Computed values

When Co$_{2}$AuCuSn$_{4}$ [P$\bar{3}$m1, No. 164] is calculated with TM, the density of states within about 0.2 eV of the Fermi level is 0.597 states/eV per atom.
We ran LDA on a (11-20) film of LaY4Al2 (about 8 Å thick (on the ordered crystal's own axes), with In for the outermost Al) and found that its density of states within about 0.2 eV of the Fermi level is 1.243 states/eV per atom.
When ScAuAg [P4/mmm, No. 123] is calculated with SCAN+rVV10, the density of states within about 0.2 eV of the Fermi level is 0.327 states/eV per atom.
When Ag$_{3}$Cu$_{4}$ [R$\bar{3}$m, No. 166] is calculated with r2SCAN, the density of states within about 0.2 eV of the Fermi level is 0.272 states/eV per atom.
When the (001) surface of Au$_{8}$Zn$_{2}$Sn [C2/m, No. 12] (slab thickness = 12.8 Å) is calculated with r2SCAN (remark: doubtful), the density of states within about 0.2 eV of the Fermi level is 0.253 states/eV per atom.
We ran MS-PBEl on the (100) surface of SrMg$_{2}$Sn$_{2}$ [P4/nmm, No. 129] (slab thickness = 9.5 Å) and found that its density of states within about 0.2 eV of the Fermi level is 0.242 states/eV per atom.
When the (11-20) surface of NaSmTe2 [R-3m] (4.5 Å film) is calculated with PBEsol+SOC, the density of states within about 0.2 eV of the Fermi level is 2.426 states/eV per atom, the largest spin moment on one atom is 5.291 μB and the largest orbital moment on one atom, in size is 2.025 μB.
When MoMnIrSi [F$\bar{4}$3m, No. 216] is calculated with TM (remark: doubtful), the density of states within about 0.2 eV of the Fermi level is 0.307 states/eV per atom, the mean Fermi velocity is 3.495 10⁵ m/s, the spin polarisation near the Fermi level is 37.10 % and the largest spin moment on one atom is 2.606 μB.